| crystal | case | functional | remark | lg(k_des/s⁻¹) at T = 200 °C | lg(k_des/s⁻¹) at T = 300 °C | lg(k_des/s⁻¹) at T = 400 °C |
|---|---|---|---|---|---|---|
| SiF2 on the Ni/Si-terminated (111) surface of NiSi | - | detailed balance with unit sticking on r2SCAN+rVV10//rev-vdW-DF2 | the same calculation in rev-vdW-DF2 missed its lab check on binding energies; some starts fell apart, so it may be short-lived | -9.3 | -4.8 | -1.7 |
| SiCl2I2 adsorbed on Si/Ti-terminated C54-TiSi2(131) (axes a < b < c) | - | detailed balance with unit sticking on r2SCAN+rVV10//rev-vdW-DF2 | the same calculation in rev-vdW-DF2 missed its lab check on binding energies; an adsorbate has partly split; some starts fell apart, so it may be short-lived | -9.4 | -4.9 | -1.7 |
| HCl on the Al/Sc-terminated (111) surface of Al3Sc | - | detailed balance with unit sticking on optB88-vdW//rev-vdW-DF2 | the same calculation in rev-vdW-DF2 missed its lab check on binding energies; some starts fell apart, so it may be short-lived | 9.8 | 10.4 | 10.8 |
| Al(CH3)ClF adsorbed on Al-terminated RuAl(100) | - | detailed balance with unit sticking on RPBE//rev-vdW-DF2 | the same calculation in rev-vdW-DF2 missed its lab check on binding energies | 2.4 | 5.1 | 7.0 |
| CO adsorbed on Ru/Si-terminated CsCl-type RuSi(110) | - | detailed balance with unit sticking on optB88-vdW//rev-vdW-DF2 | the same calculation in rev-vdW-DF2 missed its lab check on binding energies | -1.7 | 1.3 | 3.4 |
| HCN on the N/Ti-terminated (100) surface of TiN | - | detailed balance with unit sticking on rev-vdW-DF2 | this method missed its lab check on binding energies | 10.0 | 11.1 | 11.9 |
| AlH2I* on Al-terminated θ-CuAl2(001) | - | detailed balance with unit sticking on RPBE//rev-vdW-DF2 | the same calculation in rev-vdW-DF2 missed its lab check on binding energies | 4.0 | 6.3 | 7.9 |
| CH3Cl adsorbed on Al/Ir-terminated IrAl(110) | - | detailed balance with unit sticking on rev-vdW-DF2 | this method missed its lab check on binding energies | 11.2 | 11.8 | 12.2 |
| CH3Cl adsorbed on N-terminated ε-TaN(10-11) | - | detailed balance with unit sticking on RPBE//rev-vdW-DF2 | the same calculation in rev-vdW-DF2 missed its lab check on binding energies | 11.1 | 11.8 | 12.2 |
| Al(C2H5)I2 adsorbed on the Al-terminated Al3Ta(110) surface | - | detailed balance with unit sticking on r2SCAN+rVV10//rev-vdW-DF2 | the same calculation in rev-vdW-DF2 missed its lab check on binding energies | -6.2 | -1.9 | 1.0 |
| CH2CHC(O)CHCHCCH* on Mo(110) | - | detailed balance with unit sticking on r2SCAN+rVV10//rev-vdW-DF2 | the same calculation in rev-vdW-DF2 missed its lab check on binding energies | -63.8 | -48.9 | -38.5 |
| SiBr3CH3 adspecies on the Si termination of tetragonal MoSi2(112) | - | detailed balance with unit sticking on rev-vdW-DF2 | this method missed its lab check on binding energies | 11.8 | 12.6 | 13.1 |
| RuO2* on Ru(0001) | - | detailed balance with unit sticking on optB88-vdW//rev-vdW-DF2 | the same calculation in rev-vdW-DF2 missed its lab check on binding energies | -34.1 | -25.0 | -18.7 |
| SiH(CH3)3* on Ni(111) | - | detailed balance with unit sticking on rev-vdW-DF2 | this method missed its lab check on binding energies | 11.1 | 11.7 | 12.1 |
| Si3H8 on the Co/Si-terminated (100) surface of CoSi | - | detailed balance with unit sticking on rev-vdW-DF2 | this method missed its lab check on binding energies; an adsorbate has partly split; some starts fell apart, so it may be short-lived | -17.5 | -11.1 | -6.6 |
| AlH2(N(CH3)2) adsorbed on Al/Rh-terminated RhAl(110) | - | detailed balance with unit sticking on optB88-vdW//rev-vdW-DF2 | the same calculation in rev-vdW-DF2 missed its lab check on binding energies | -15.4 | -9.9 | -6.1 |
| NH3* on Co(0001) | - | detailed balance with unit sticking on r2SCAN+rVV10//rev-vdW-DF2 | the same calculation in rev-vdW-DF2 missed its lab check on binding energies | 6.0 | 7.6 | 8.7 |
| Co(acac)2 adsorbed on Co/Si-terminated CoSi2(110) | acac: acetylacetonate | detailed balance with unit sticking on rev-vdW-DF2 | this method missed its lab check on binding energies | -11.6 | -6.0 | -2.0 |
| Si3H8 adsorbed on Si-terminated NbSi2(10-12) | - | detailed balance with unit sticking on r2SCAN+rVV10//rev-vdW-DF2 | the same calculation in rev-vdW-DF2 missed its lab check on binding energies; some starts fell apart, so it may be short-lived | 1.9 | 4.9 | 7.0 |
| CH2CHNH2 adsorbed on the Si-terminated NiSi2(111) surface | - | detailed balance with unit sticking on rev-vdW-DF2 | this method missed its lab check on binding energies | 8.0 | 9.9 | 11.2 |
| Ni(EtCp)2 adsorbed on Al/Ni-terminated NiAl(110) | - | detailed balance with unit sticking on r2SCAN+rVV10//rev-vdW-DF2 | the same calculation in rev-vdW-DF2 missed its lab check on binding energies | 8.7 | 10.4 | 11.6 |
| CH3CN adsorbed on Al/Co-terminated CoAl(110) | - | detailed balance with unit sticking on r2SCAN+rVV10//rev-vdW-DF2 | the same calculation in rev-vdW-DF2 missed its lab check on binding energies; the slab's lower magnetic state isn't used | -9.0 | -4.4 | -1.3 |
| IrCl(CO)3* on Ir(111) | - | detailed balance with unit sticking on rev-vdW-DF2 | this method missed its lab check on binding energies | -16.6 | -10.5 | -6.3 |
| Mo((CH3)3CN)2(N(CH3)2)2 adsorbed on Mo/N-terminated β-Mo2N(001) | - | detailed balance with unit sticking on r2SCAN+rVV10//rev-vdW-DF2 | the same calculation in rev-vdW-DF2 missed its lab check on binding energies | -41.4 | -29.8 | -21.8 |
| C2H6 adsorbed on the Si-terminated Mo5Si3(110) surface | - | detailed balance with unit sticking on rev-vdW-DF2 | this method missed its lab check on binding energies | 11.5 | 11.8 | 11.9 |
| SiH3N(CH3)2 adsorbed on Si-terminated HfSi(210) (axes b < c < a) | - | detailed balance with unit sticking on optB88-vdW//rev-vdW-DF2 | the same calculation in rev-vdW-DF2 missed its lab check on binding energies | 0.6 | 3.7 | 5.9 |
| AlCpCl2 adsorbed on Al-terminated Al3Ti(110) | - | detailed balance with unit sticking on RPBE//rev-vdW-DF2 | the same calculation in rev-vdW-DF2 missed its lab check on binding energies | 8.8 | 10.3 | 11.3 |
| ring fragment cyclo[CH2CH2CH2CH2CH2] adsorbed on the Si-terminated TaSi2(10-12) facet | - | detailed balance with unit sticking on optB88-vdW//rev-vdW-DF2 | the same calculation in rev-vdW-DF2 missed its lab check on binding energies | 10.4 | 11.2 | 11.8 |
| SiBr3N(CH3)2 adsorbed on Si-terminated TiSi(210) (axes b < c < a) | - | detailed balance with unit sticking on optB88-vdW//rev-vdW-DF2 | the same calculation in rev-vdW-DF2 missed its lab check on binding energies | 6.2 | 8.2 | 9.5 |
| SiH3OH adsorbed on the Si-terminated Mo3Si(110) surface | - | detailed balance with unit sticking on optB88-vdW//rev-vdW-DF2 | the same calculation in rev-vdW-DF2 missed its lab check on binding energies | 2.8 | 5.3 | 7.1 |
| HF* on Pt(111) | - | detailed balance with unit sticking on optB88-vdW//rev-vdW-DF2 | the same calculation in rev-vdW-DF2 missed its lab check on binding energies | 11.2 | 11.4 | 11.5 |
| SiF2I2 adsorbed on Si-terminated PtSi(011) (axes b < a < c) | - | detailed balance with unit sticking on r2SCAN+rVV10//rev-vdW-DF2 | the same calculation in rev-vdW-DF2 missed its lab check on binding energies | 11.8 | 12.7 | 13.2 |